When Y8PtGe3Te4 (R-3m) is calculated with DFT-PBEsol, the density of states within about 0.4 eV of the Fermi level is 0.418 states/eV per atom.

When Li substituting for Cu in CaLaCuTe₃ (#63) (1-in-6 replacement) is calculated with DD-r2SCANH, the theoretical widest gap near the Fermi level is 1.696 eV and the theoretical gap between filled and empty levels is 1.696 eV.

We ran DFT-r2SCAN on the (100) surface of CaIrSn (#129) (film thickness 8.8 Å) and found that its surface energy is 0.91 J/m2.

When dicobalt phosphide (Co₂P) (#8) is calculated with DFT-PBEsol, the net spin moment of the cell is 9.295 μB and the largest spin moment on one atom is 0.919 μB.

We ran DFT-HSE06 on the (100) surface of CsNa2CuS2 (I4/mmm) (4.9 Å film) and found that its electron affinity is 1.54 eV.

When Se substituting for Cl (site 1 of 3) in Zr2BrCl5 (Amm2) (1 in 20) is calculated with r2SCAN+D3(BJ), the lattice constant a is 6.080 Å, the lattice constant b is 10.99 Å, the lattice constant c is 6.544 Å, the mean distance from the doped site to its 2 nearest neighbours is 2.556 Å and the change in volume per atom is 0.173 %.

We ran TASK on the neutral H vacancy in Ba₂OsH₆ (#225) (36-site supercell) and found that its net spin moment of the cell is 0.999 μB and its largest spin moment on one atom is 0.279 μB.

We ran PET-MAD-S 1.6 (machine-learned potential) on Sc₅SiSeS₃ (#8) and found that its formation energy is -1.84 eV/atom.

When Au₃Ag₂ (#139) is calculated with DFT-r2SCAN, the lattice constant a is 2.910 Å and the lattice constant c is 20.57 Å.

When ordered Hf₀.₅Zr₀.₅Pt (#99) is calculated with DFT-PBEsol, the theoretical band gap is 0.00 eV.

When YInSe3 (R3c) is calculated with DFT-PBEsol (remark: doubtful), the mean electronic relative permittivity is 10.01 and the long-wavelength refractive index (mean over directions) is 3.164.

When the (001) surface of LaY₄P₅ (#71) (film thickness 10.0 Å) is calculated with r2SCAN+SOC, the work function is 3.71 eV.